DFT results

With hybrid DFT (HSE06), we obtain for In4P3As in R3m an electron effective mass m* of 0.07 m_0.

With DFT (LDA), we obtain for IrNbSi in F-43m a lowest zone-centre optic mode frequency (negative when imaginary) of 236.5 cm⁻¹.

When CdF2 (Fm-3m) is measured, the Debye temperature is 328 K. When CdF2 (fluorite, Fm-3m) is measured, the shear modulus is 32.62 GPa (295 K, Hill average of single-crystal constants, ultrasonic pulse), the Poisson's ratio is 0.36 (295 K, Hill average of single-crystal constants, ultrasonic pulse), the longitudinal speed of sound is 4.829 km/s (295 K, Hill average of single-crystal constants, ultrasonic pulse) and the transverse speed of sound is 2.274 km/s (295 K, Hill average of single-crystal constants, ultrasonic pulse). With DFT (r2SCAN), we obtain for CdF2 in Pnma an arithmetic mean of the Voigt and Reuss shear moduli of 30.37 GPa, a Hill-averaged Young's modulus of 82.73 GPa, a ν_VRH of 0.362, a polycrystalline longitudinal sound velocity of 4.512 km s⁻¹, a polycrystalline shear wave velocity of 2.098 km s⁻¹ and an elastic-constant Debye temperature TD of 306.7 K.

Calculations on CsAgSe in Cmcm with DFT (PBEsol) yield a mean atomic volume of 39 Å³ per atom.

With DFT (PBEsol), we obtain for AuNi2Pd9 in P4/mmm a mean atomic volume of 14 Å³ per atom.

With r²SCAN-L, we obtain for Al4Au2Sc3 in C2/m a DOS within ~0.2 eV of EF of 0.606 states/eV per atom.

Calculations on Sn2Pd2YCa in P-3m1 with rev-vdW-DF2 yield a formation energy per atom of -0.8 eV per atom.

Calculations on HZnOF in Pmn2_1 with DFT (LDA) (remark: doubtful: it includes the strain energy of another functional's geometry) yield a formation energy per atom of -1.9 eV per atom.

With PET-OMat-S (machine-learned potential), we obtain for Hg4Pb2SSe5 in P3m1 a formation energy per atom of -0.2 eV per atom.

Calculations on CdGeAs2 in P-4m2 (same cell size and shape as ZnGeAs2) with DFT (PBEsol) yield an average nearest-neighbor distance of 2.421 angstrom and an average Cd-site bond length (4 nearest neighbors) of 2.489 angstrom.

Calculations on AlMnV2 in P4_2/mmc with DFT (r2SCAN) yield a mean atomic volume of 13 Å³ per atom.

With DFT (PBEsol), we obtain for Zn3MgSeSTe2 in Cm a formation energy per atom of -0.7 eV per atom.

Calculations on TiCaGe2O7 in C2 (under biaxial strain of +1% in the (001) plane, other dimensions fixed) with DFT (r2SCAN) yield an elastic strain energy of 1.964 meV atom⁻¹ and an average in-plane stress (tensile positive) of 2.985 GPa.

With PET-OMAD-S (machine-learned potential), we obtain for IrLa2O5 in I4/m a mean atomic volume of 15 Å³ per atom.

Calculations on WSc6O12 in R-3 (+1.2% isotropic strain within the (0001) plane) with PET-OMAD-S+D3(BJ) (machine-learned potential) yield an elastic strain energy of 3.214 meV atom⁻¹ and an average in-plane stress (tensile positive) of 3.789 GPa.

With DFT (PBEsol), we obtain for BaPb5 in P6/mmm (on the lattice of BaSn5) (remark: without LO-TO splitting) a highest optical phonon frequency at Γ of 121 cm⁻¹.